First-principles data

GGA-PBEsol run on V2Ni13 (space group P-1), neutral V vacancy, 30-atom cell, Ni-rich finished: formation energy = 2.01 eV
GGA-PBEsol run on Pd2InF8 (space group C2/m), point defect Vac_F (q = 0) (site 3 of 3), 33-atom supercell, referenced to the pure elements finished: formation energy = 2.75 eV
r²SCAN+rVV10 run on YSc2AlN4 (space group R-3m), point defect Sc_Y (q = 0), 32-atom supercell, referenced to the pure elements finished: formation energy = -0.80 eV
GGA-PBEsol run on Zn8S4Se3Te (space group P3m1), point defect Vac_Se (q = 0) (site 2 of 3), 48-atom supercell, referenced to the pure elements finished: formation energy = 3.39 eV
HSE06 hybrid DFT run on Ru3Ge7 (space group Im-3m), point defect Vac_Ge (q = 0) (7-fold site), germanium-rich, 40 atoms/cell (remark: doubtful: it includes the strain energy of another functional's geometry) finished: formation energy = 2.36 eV
MACE-MPA-0 (machine-learned potential) run on chromium gallium carbide (Cr2GaC) (space group R-3m), point defect Ga_Cr (q = 0), 28-atom supercell, referenced to the pure elements finished: formation energy = 2.16 eV
PET-OMat-S (machine-learned potential) run on InGaPAs (space group R3m), point defect Vac_Ga (q = 0) (site 4 of 4), 48-atom supercell, referenced to the pure elements finished: formation energy = 3.28 eV
HSE06+D3(BJ) run on Hf2Zr2S5Te3 (space group P1), point defect Vac_Te (q = 0) (site 3 of 3), 24-atom supercell, referenced to the pure elements (remark: doubtful: it includes the strain energy of another functional's geometry) finished: formation energy = 3.62 eV
r2SCAN meta-GGA run on Cr4GeSe8 (space group F-43m), point defect Se_i (q = 0), 26-atom supercell, referenced to the pure elements finished: formation energy = 1.96 eV
r²SCAN+SOC run on Ba2AgZn3Sn4 (space group P-4m2), point defect Vac_Sn (q = 0) (site 3 of 3), 30-atom supercell, referenced to the pure elements finished: formation energy = 1.87 eV
TM run on AgInS2 (space group R3m), neutral Ag interstitial, 28-atom cell, from the pure elements (remark: doubtful: it includes the strain energy of another functional's geometry) finished: formation energy = 0.39 eV
HSE06 hybrid DFT run on Mg4La2PtCu (space group Amm2), point defect Vac_La (q = 0) (next to 10 Mg and 3 Pt), 32-atom supercell, referenced to the pure elements (remark: doubtful: it includes the strain energy of another functional's geometry) finished: formation energy = 2.60 eV